Calculations on MoO2Cl2 adsorbed on GaN(0001) with every outermost Ga atom capped, 75% by OH and 25% by H2O (in-plane cell area 1.05 nm²) with r²SCAN+rVV10 (remark: includes a rearrangement of the surface; the polar slab has an unscreened field; the slab has a lower form) yield a d_min(Mo_molecule–O_surface) of 1.80 Å, a d_min(O_molecule–Ga_surface) of 1.88 Å, a d_min(Cl_molecule–H_surface) of 2.08 Å, a percentage elongation of the most stretched Mo-Cl bond of the adsorbate of 11 % and a net charge of the adsorbed molecule by Bader charge analysis of -0.48 e.